Rb4ThMo4O16 (C2/c); r2SCAN; me*: 15.00 m0
trigonal PbRe2O8 (lead perrhenate) (P31m, trigonal); r2SCAN; me*: 8.00 m0
orthorhombic RbDy2CuS4 (Cmcm, orthorhombic); r2SCAN; me*: 0.64 m0
monoclinic Rb2RuO2F4 (C2/m, monoclinic); r2SCAN; me*: 10.00 m0
orthorhombic K2BeF4 (potassium fluoroberyllate) (Pnma, orthorhombic); r2SCAN; me*: 0.57 m0
monoclinic Tl3SmBi2S6 (C2/m, monoclinic); r2SCAN+rVV10; me*: 0.27 m0
NbO(PO4) (P4/n); r2SCAN; me*: 2.60 m0
monoclinic MnGa2O4 (manganese gallate) (C2/m, monoclinic); r2SCAN+U; me*: 0.31 m0